Simulation summary

Ge3 Mo1 Nb4 (I4/mcm) | r2SCAN meta-GGA | imaginary dielectric function ε_2 (interband only) at 3 eV: 19 | imaginary dielectric function ε_2 (interband only) at 5 eV: 12
Fe1 N1 Ni2 Zn1 (P4/mmm) | r2SCAN meta-GGA | imaginary dielectric function ε_2 (interband only) at 0.5 eV: 28 | imaginary dielectric function ε_2 (interband only) at 0.75 eV: 22 | imaginary dielectric function ε_2 (interband only) at 1 eV: 21 | imaginary dielectric function ε_2 (interband only) at 1.25 eV: 24 | imaginary dielectric function ε_2 (interband only) at 1.5 eV: 22 | imaginary dielectric function ε_2 (interband only) at 2 eV: 13
Pt3 Rh1 Sc3 (R-3) | r2SCAN meta-GGA | imaginary dielectric function ε_2 (interband only) at 0.5 eV: 90 | imaginary dielectric function ε_2 (interband only) at 0.75 eV: 61 | imaginary dielectric function ε_2 (interband only) at 1 eV: 48 | imaginary dielectric function ε_2 (interband only) at 1.25 eV: 33 | imaginary dielectric function ε_2 (interband only) at 1.5 eV: 24 | imaginary dielectric function ε_2 (interband only) at 2 eV: 16
Ga3 La1 Pd1 (I4mm) | r2SCAN meta-GGA | imaginary dielectric function ε_2 (interband only) at 3 eV: 13 | imaginary dielectric function ε_2 (interband only) at 5 eV: 8.0
Pd8Ga2P (P4/mmm) | r2SCAN meta-GGA | imaginary dielectric function ε_2 (interband only) at 0.5 eV: 41 | imaginary dielectric function ε_2 (interband only) at 0.75 eV: 27 | imaginary dielectric function ε_2 (interband only) at 1 eV: 34 | imaginary dielectric function ε_2 (interband only) at 1.25 eV: 45 | imaginary dielectric function ε_2 (interband only) at 1.5 eV: 42 | imaginary dielectric function ε_2 (interband only) at 2 eV: 28
Cu4 Ge2 Sc3 Si2 (Immm) | r2SCAN meta-GGA | imaginary dielectric function ε_2 (interband only) at 3 eV: 17 | imaginary dielectric function ε_2 (interband only) at 5 eV: 9.9
Mo2 Os1 Ta6 (C2/m) | r2SCAN meta-GGA | imaginary dielectric function ε_2 (interband only) at 3 eV: 24 | imaginary dielectric function ε_2 (interband only) at 5 eV: 14
Ca4PdZn3 (Pmm2) | r2SCAN meta-GGA | imaginary dielectric function ε_2 (interband only) at 0.5 eV: 89 | imaginary dielectric function ε_2 (interband only) at 0.75 eV: 43 | imaginary dielectric function ε_2 (interband only) at 1 eV: 24 | imaginary dielectric function ε_2 (interband only) at 1.25 eV: 18 | imaginary dielectric function ε_2 (interband only) at 1.5 eV: 16 | imaginary dielectric function ε_2 (interband only) at 2 eV: 9.0
Nb1 Ni2 Pd1 (Pmmn) | r2SCAN meta-GGA | imaginary dielectric function ε_2 (interband only) at 3 eV: 30 | imaginary dielectric function ε_2 (interband only) at 5 eV: 7.8
Ba3 Hg10 In1 (Immm) | r2SCAN meta-GGA | imaginary dielectric function ε_2 (interband only) at 0.5 eV: 89 | imaginary dielectric function ε_2 (interband only) at 0.75 eV: 62 | imaginary dielectric function ε_2 (interband only) at 1 eV: 40 | imaginary dielectric function ε_2 (interband only) at 1.25 eV: 33 | imaginary dielectric function ε_2 (interband only) at 1.5 eV: 27 | imaginary dielectric function ε_2 (interband only) at 2 eV: 17
Fe2 Mn1 Rh3 (P4/mmm) | r2SCAN meta-GGA | imaginary dielectric function ε_2 (interband only) at 0.5 eV: 7.2 | imaginary dielectric function ε_2 (interband only) at 0.75 eV: 12 | imaginary dielectric function ε_2 (interband only) at 1 eV: 24 | imaginary dielectric function ε_2 (interband only) at 1.25 eV: 26 | imaginary dielectric function ε_2 (interband only) at 1.5 eV: 27 | imaginary dielectric function ε_2 (interband only) at 2 eV: 34
Ba2 In1 Rh1 (Amm2) | r2SCAN meta-GGA | imaginary dielectric function ε_2 (interband only) at 0.5 eV: 39 | imaginary dielectric function ε_2 (interband only) at 0.75 eV: 30 | imaginary dielectric function ε_2 (interband only) at 1 eV: 27 | imaginary dielectric function ε_2 (interband only) at 1.25 eV: 20 | imaginary dielectric function ε_2 (interband only) at 1.5 eV: 14 | imaginary dielectric function ε_2 (interband only) at 2 eV: 14
Mg5 Sn6 Y1 (C2/m) | r2SCAN meta-GGA | imaginary dielectric function ε_2 (interband only) at 3 eV: 16 | imaginary dielectric function ε_2 (interband only) at 5 eV: 4.2
Au2 Cu1 (C2/m) | r2SCAN meta-GGA | imaginary dielectric function ε_2 (interband only) at 3 eV: 6.9 | imaginary dielectric function ε_2 (interband only) at 5 eV: 4.9
Ga1 Ir1 Nb1 Ni1 (I-4m2) | r2SCAN meta-GGA | imaginary dielectric function ε_2 (interband only) at 3 eV: 22 | imaginary dielectric function ε_2 (interband only) at 5 eV: 12
SnTaS2 (P63/mmc) | r2SCAN meta-GGA | imaginary dielectric function ε_2 (interband only) at 0.5 eV: 23 | imaginary dielectric function ε_2 (interband only) at 0.75 eV: 7.5 | imaginary dielectric function ε_2 (interband only) at 1 eV: 12 | imaginary dielectric function ε_2 (interband only) at 1.25 eV: 9.3 | imaginary dielectric function ε_2 (interband only) at 1.5 eV: 9.4 | imaginary dielectric function ε_2 (interband only) at 2 eV: 8.7
Cr1 Hf1 Ir2 (P4/mmm) | r2SCAN meta-GGA | imaginary dielectric function ε_2 (interband only) at 0.5 eV: 39 | imaginary dielectric function ε_2 (interband only) at 0.75 eV: 29 | imaginary dielectric function ε_2 (interband only) at 1 eV: 24 | imaginary dielectric function ε_2 (interband only) at 1.25 eV: 24 | imaginary dielectric function ε_2 (interband only) at 1.5 eV: 34 | imaginary dielectric function ε_2 (interband only) at 2 eV: 24
TlCu2Se2 (I4/mmm) | r2SCAN meta-GGA | imaginary dielectric function ε_2 (interband only) at 0.5 eV: 32 | imaginary dielectric function ε_2 (interband only) at 0.75 eV: 10 | imaginary dielectric function ε_2 (interband only) at 1 eV: 2.6 | imaginary dielectric function ε_2 (interband only) at 1.25 eV: 0.78 | imaginary dielectric function ε_2 (interband only) at 1.5 eV: 0.40 | imaginary dielectric function ε_2 (interband only) at 2 eV: 3.8
C4 Hf1 Nb2 Ti1 (P2/m) | r2SCAN meta-GGA | imaginary dielectric function ε_2 (interband only) at 0.5 eV: 35 | imaginary dielectric function ε_2 (interband only) at 0.75 eV: 13 | imaginary dielectric function ε_2 (interband only) at 1 eV: 8.6 | imaginary dielectric function ε_2 (interband only) at 1.25 eV: 8.0 | imaginary dielectric function ε_2 (interband only) at 1.5 eV: 7.7 | imaginary dielectric function ε_2 (interband only) at 2 eV: 7.2
La4GaSe2S (P2/m) | r²SCAN+rVV10 | imaginary dielectric function ε_2 (interband only) at 3 eV: 4.2 | imaginary dielectric function ε_2 (interband only) at 5 eV: 6.9
Ta4InGeC2 (P-6m2) | r2SCAN meta-GGA | imaginary dielectric function ε_2 (interband only) at 3 eV: 16 | imaginary dielectric function ε_2 (interband only) at 5 eV: 11
Mg4 Sn3 (Immm) | r2SCAN meta-GGA | imaginary dielectric function ε_2 (interband only) at 0.5 eV: 101 | imaginary dielectric function ε_2 (interband only) at 0.75 eV: 61 | imaginary dielectric function ε_2 (interband only) at 1 eV: 30 | imaginary dielectric function ε_2 (interband only) at 1.25 eV: 20 | imaginary dielectric function ε_2 (interband only) at 1.5 eV: 16 | imaginary dielectric function ε_2 (interband only) at 2 eV: 28
Au1 In3 Y1 (I4mm) | r2SCAN meta-GGA | imaginary dielectric function ε_2 (interband only) at 3 eV: 19 | imaginary dielectric function ε_2 (interband only) at 5 eV: 3.8
Ir1 Rh9 V2 (P4/mmm) | r2SCAN meta-GGA | imaginary dielectric function ε_2 (interband only) at 0.5 eV: 170 | imaginary dielectric function ε_2 (interband only) at 0.75 eV: 111 | imaginary dielectric function ε_2 (interband only) at 1 eV: 96 | imaginary dielectric function ε_2 (interband only) at 1.25 eV: 78 | imaginary dielectric function ε_2 (interband only) at 1.5 eV: 63 | imaginary dielectric function ε_2 (interband only) at 2 eV: 50